DFT results

PBEsol on HSE06 geometries gives Sn on Si's site next to interstitial F in alpha-quartz SiO2 (P3221) (charge 0, spin 1/2, about C1 symmetry) (remark: HSE06, which gave the structure, may spread the hole too far) a total fluorine spin population of 0.29 electrons, a total oxygen spin population of 0.71 electrons, a total silicon spin population of 0.00 electrons and a total tin spin population of -0.01 electrons.